First-principles data

formula, case, functional, remark, ordinary weak-field Hall coefficient at 295 K (negative if electron-like) [×10⁻¹⁰ m³/C]
L21 ScAu2In, r2SCAN lattice parameters and atomic positions, LAK + Boltzmann transport with a constant mean free path, the same calculation in r2SCAN missed its lab check; the mean Hall coefficient's sign depends on the scattering that is assumed, 0.844